Calculations on CaMg6Si2 in P4/mmm, tetragonal with r2SCAN yield a DOS(E_F) of 0.37 per eV per atom.
Calculations on Sr3Cu8Zn3 in Immm, orthorhombic with r2SCAN yield a hyperbolic spectral bandwidth Δ(ħω) of 0.00 eV and a ⟨ε_2^inter⟩ (800–2500 nm) of 38.
With r2SCAN, we obtain for Sr8Ga2Sn in C2/m, monoclinic a C44 of 18.2 GPa, a C55 of 5.5 GPa, a C66 of 18.3 GPa, a C15 of -4.9 GPa, a C25 of -0.4 GPa and a C35 of -2.3 GPa.
With r2SCAN, we obtain for Au4InP10 in R3m a colour parameter L* of 70, an a* (CIELAB colour) of 0.00, a CIELAB b* (+ yellow, − blue) of -3 and a chroma (C*_ab) of 3.
With r2SCAN, we obtain for BaIrIn3 in Pnma, orthorhombic a plasma energy of 3.24 eV, an rms electron group velocity at E_F of 4.49 ×10⁵ m/s, a λ × ρ_0 of 22.4 ×10⁻¹⁶ Ω m², an ω_p,min of 2.69 eV, a ħω_p (max) of 4.12 eV and a ρ_0λ along the best axis of 14.4 ×10⁻¹⁶ Ω m².
With r2SCAN shifted to the HSE06 gap, we obtain for lithium aluminate (LiAlO2) in P41212, tetragonal a RI at 589 nm (polarization ⊥ c) of 1.60 and a refractive index along the c axis at 589 nm of 1.59. Measurements on it find a refractive index of 1.6197 (γ, single crystal, at 633 nm, in the basal plane) and a refractive index of 1.6014 (γ, single crystal, at 633 nm, along c).
Calculations on HfMo2Ga2 in P4/mbm with r2SCAN yield a reflectivity at 450 nm of 50 %, a reflectivity at 550 nm of 50 %, a reflectivity at 633 nm of 47 % and a reflectivity at 650 nm of 47 %.
With r2SCAN+U, we obtain for Ba2Ti2F11 in P3221, trigonal a n(Ba 5p) per atom summed over filled states of 6.0, a DOS-weighted average of E − E_VBM over occupied Ba 5p states of -12.77 eV, a n(Ti 3d) per atom summed over filled states of 1.8, a DOS-weighted average of E − E_VBM over occupied Ti 3d states of -5.45 eV, a n(F 2p) per atom summed over filled states of 5.6 and a DOS-weighted average of E − E_VBM over occupied F 2p states of -5.80 eV.
With r2SCAN, we obtain for V2MnRh in P4/mmm, tetragonal a volume-normalized absorption cross section of a small nanosphere in water (400–700 nm) of 13 μm²/μm³ and a volume-normalized absorption cross section of a small nanosphere in water (700–1350 nm) of 4.7 μm²/μm³.
Calculations on Cs3LiF4 in C2/m, monoclinic with r2SCAN shifted to the HSE06 gap yield a direct-transition absorption onset at α = 1 × 10⁴ cm⁻¹ of 8.01 eV, a computed absorption threshold measured from the band-gap energy of 0.23 eV, a direct-transition absorption onset at α = 10 × 10⁴ cm⁻¹ of 8.65 eV, an absorption coefficient at 589 nm from direct transitions of 0.00 per μm and an ideal solar conversion efficiency of a 0.5 micron thick PV cell without phonon-assisted absorption of 0.0 %.
With r2SCAN, we obtain for La3Y13 in Amm2, orthorhombic a mean La Bader volume of 39.1 Å³ and a mean Y Bader volume of 32.4 Å³.
With r2SCAN+U, we obtain for Ca2TaWO6 in R3, rhombohedral a net magnetization of 0.00 Bohr magnetons per atom.
Calculations on Eu2Rh3Ga9 in Cmcm, orthorhombic with r2SCAN yield a mean Bader charge on europium atoms of 1.26 e, a mean Bader charge on rhodium atoms of -1.02 e and a mean Bader charge on gallium atoms of 0.06 e.
Calculations on tin triphosphide (SnP3) in R-3m, rhombohedral with r2SCAN yield an unscreened plasma energy of the conduction electrons of 3.69 eV, a minimum Drude plasma frequency over polarization directions of 3.21 eV, an energy of the lowest plasmon mode of 17.98 eV, an onset of interband transitions of 0.33 eV, a percentage of solar radiation absorbed by an opaque slab of 55 % and a visible light transmittance of a 10 nm film of 32 %.
Calculations on PbYAgF6 in P-31c with HSE06 yield a computed energy gap of 5.13 eV.
Calculations on Ta2VC3 in C2/m, monoclinic with r2SCAN yield a V/N of 10.5 Å^3/atom.